We ran PET-OMAD-S (machine-learned potential) on the hexagonal ScZrSnC(11-20) surface [P63mc] (5.0 Å thick layer) and found that its surface energy per unit area is 1.84 J m-2. When the (010) surface of Cd2ZnS2Te [Imm2] (8.4 Å film) is calculated with GGA-PBEsol, the surface energy per unit area is 0.37 J m-2. When the tetragonal Cd2Hg2ZnS5(100) surface [I-4m2] (4.0 Å thick layer) is calculated with GGA-PBEsol, the surface energy per unit area is 0.30 J m-2. When the rhombohedral ordered Ba0.5Sr0.5Te(11-20) surface [R3m] (9.4 Å thick layer) is calculated with GGA-PBEsol, the surface energy per unit area is 0.53 J m-2. We ran DFT-LDA on the orthorhombic CuBiS2(100) surface [Fdd2] (9.5 Å thick layer) (remark: doubtful: it includes the strain energy of another functional's geometry) and found that its surface energy per unit area is 0.39 J m-2. When the hexagonal MgCuSb(10-10) surface [P63mc] (11.2 Å thick layer) is calculated with r2SCAN+SOC (remark: doubtful: it includes the strain energy of another functional's geometry), the surface energy per unit area is 0.94 J m-2. When the tetragonal ordered Sr1.5Ca0.5Zn(110) surface [P4/mmm] (8.2 Å thick layer) is calculated with PET-OMat-S (machine-learned potential), the surface energy per unit area is 0.40 J m-2. When the tetragonal V2NbTa2C5(110) surface [I4/mmm] (8.7 Å thick layer) is calculated with optPBE-vdW (remark: doubtful: it includes the strain energy of another functional's geometry), the surface energy per unit area is 1.47 J m-2. In experiments on SiO2 (amorphous), the mean surface energy is 0.26 J/m² (siloxane (Si-O-Si) surface). When the alpha-cristobalite silicon dioxide(101) surface (4.1 Å thick layer) is calculated with HSE06 hybrid DFT (remark: doubtful), the surface energy per unit area is 0.56 J m-2. We ran r2SCAN meta-GGA on the tetragonal Ba5Zn4Ga(101) surface [P4/mmm] (11.7 Å thick layer) and found that its surface energy per unit area is 0.63 J m-2. We ran PET-OMat-S (machine-learned potential) on the trigonal Ga2BP3(11-20) surface [P3m1] (3.6 Å thick layer) and found that its surface energy per unit area is 0.42 J m-2. We ran HSE06 hybrid DFT on the hexagonal HfCu2(11-20) surface [P6/mmm] (10.6 Å thick layer) (remark: doubtful: it includes the strain energy of another functional's geometry) and found that its surface energy per unit area is 1.99 J m-2. When the (110) surface of HfPdCu [I4mm] (7.1 Å film) is calculated with BLYP (remark: doubtful: it includes the strain energy of another functional's geometry), the surface energy per unit area is 1.30 J m-2. When the orthorhombic BaRu2O6(100) surface [Pbam] (9.0 Å thick layer) is calculated with MACE-MPA-0 (machine-learned potential), the surface energy per unit area is 0.74 J m-2. When the orthorhombic Au3Ga2Al(001) surface [Pmmn] (15.7 Å thick layer) is calculated with GGA-PBEsol, the surface energy per unit area is 0.91 J m-2. When the hexagonal Y3RhIn2Al3(10-10) surface [P-62m] (6.2 Å thick layer) is calculated with r2SCAN meta-GGA, the surface energy per unit area is 1.24 J m-2. We ran DFT-LDA on the (100) surface of NbCrTe5 [P21/m] (8.8 Å film) (remark: doubtful: it includes the strain energy of another functional's geometry) and found that its surface energy per unit area is 0.63 J m-2. When the monoclinic Au3CuIn(001) surface [P21/c] (16.6 Å thick layer) is calculated with BEEF-vdW (remark: doubtful: it includes the strain energy of another functional's geometry), the surface energy per unit area is 0.79 J m-2. When the orthorhombic Cu2InSn(001) surface [Pmmn] (21.3 Å thick layer) is calculated with GGA-PBEsol, the surface energy per unit area is 0.97 J m-2. When the orthorhombic Pb2SnS3(001) surface [Immm] (18.6 Å thick layer) is calculated with GGA-PBEsol, the surface energy per unit area is 0.44 J m-2. We ran GGA-PBEsol on the rhombohedral InAl2BAs4(11-20) surface [R3m] (7.9 Å thick layer) and found that its surface energy per unit area is 0.47 J m-2. When the (100) surface of MnFe7 [I4/mmm] (3.9 Å film) is calculated with PBEsol+SOC (remark: doubtful), the surface energy per unit area is 3.00 J m-2. When the monoclinic VTaC2(100) surface [C2/m] (19.4 Å thick layer) is calculated with HSE06 hybrid DFT (remark: doubtful: it includes the strain energy of another functional's geometry), the surface energy per unit area is 1.47 J m-2. We ran GGA-PBEsol on the trigonal Cd2HgSSe2(11-20) surface [P3m1] (8.5 Å thick layer) and found that its surface energy per unit area is 0.29 J m-2.